compound & symmetry & functional & occupation n_2p per C atom & band center ε_2p − E$_{VBM}$ of occupied C states [eV] & occupation n_1s per H atom & band center ε_1s − E$_{VBM}$ of occupied H states [eV] & occupation n_2p per O atom & band center ε_2p − E$_{VBM}$ of occupied O states [eV] \\
\hline
C$_9$H$_{12}$N$_2$O$_7$S & P$\bar{1}$, triclinic & r2SCAN+rVV10 & 2.6 & -5.19 & 0.5 & -6.68 & 4.8 & -3.73 \\